Simulation summary

compound  system  functional  remark  difference of the Zr 3d binding energy from that of gaseous ZrF4 (the solid's counted from the Fermi level, and the gas's from the vacuum level) [eV]
W(001)/orthorhombic Hf<sub>0.5</sub>Zr<sub>0.5</sub>O<sub>2</sub>/W(001) stack with 6.0 extra O atoms per nm²  Zr atom (bonded to 6 O at 2.07 to 2.25 Å and 1 F at 2.13 Å; bonded to the added F; 2.8 Å into the orthorhombic Hf0.5Zr0.5O2 from the electrode's outer plane that the polarization points towards) at F on O's site (2.4 Å into the orthorhombic Hf0.5Zr0.5O2 from the electrode's outer plane that the polarization points towards) in a stack  PBEsol ΔSCF on r²SCAN geometries  atoms' shifts narrowly missed their lab check; one small model of the interface; the stack has a lower, rebuilt form; a final state screened by an electron from the metal, up to 1 eV under the poorly screened one; the oxide's binding energies are probably too high  -9.59